Simulation summary

crystal & space group & case & method & remark & substitution energy [eV] \\
\hline
Cu$_{2}$NiZnTe$_{4}$ & I-42m, tetragonal & substitutional selenium impurity at the tellurium site, 1 out of 16 & r²SCAN+SOC & doubtful: it includes the strain energy of another functional's geometry & -0.3 \\
CsTlIn$_{2}$I$_{4}$ & P2/m, monoclinic & substitutional rubidium impurity at the cesium site, 1 out of 4 & GGA-PBEsol & - & 0.0 \\
CoPt3 & Pm-3m & Zr substituting for Pt, 1 in 24 & r²SCAN & - & -2.3 \\
Nb5Se4 & I4/m & Bi substituting for Nb (7-fold site), 1 in 15 & r²SCAN+SOC & doubtful: it includes the strain energy of another functional's geometry & 3.9 \\